{"compound": "trigonal Cu2Al3", "space_group": "P-3m1", "system": "isolated 0.78 nm thick (10-10) slab, 7 atomic layers, both faces Al-terminated", "method": "r2SCAN", "relaxed d_1,2 (top layer = 1) [Å]": 1.180, "relaxed d_2,3 (top layer = 1) [Å]": 1.237, "relaxed d_3,4 (top layer = 1) [Å]": 1.210}
{"compound": "hexagonal tungsten carbide (WC)", "space_group": "P-6m2", "system": "isolated 0.71 nm thick (0001) slab, 5 atomic layers, both faces W-terminated, with 6.8 F atoms/nm² adsorbed in an ordered layer on the top face", "method": "r2SCAN", "relaxed d_1,2 (top layer = 1) [Å]": 1.340, "relaxed d_2,3 (top layer = 1) [Å]": 1.458, "relaxed d_3,4 (top layer = 1) [Å]": 1.426}